| Formula | Symmetry | System | Functional | Remark | KE(defect C)/KE(mode) | Fraction of the mode's kinetic energy on one C atom 1.35 Å from the defect C atom | Kinetic energy distribution (KED) fraction for one silicon atom 1.72 Å from the defect's carbon | Kinetic energy fraction of the mode localized on a C atom near the defect | Angle between the c axis and the displacement of the defect C atom [degrees] |
|---|---|---|---|---|---|---|---|---|---|
| 4H-SiC | P6₃mc | Sc replacing Si neighboring a C self-interstitial, 4H polytype, charge -1, Cs symmetry, local vibrational mode: the 2nd highest of 3, mainly a stretch of Si-C | r²SCAN | may lie within the host's longitudinal optical band | 0.39 | 0.23 | 0.17 | 0.04 | 23 |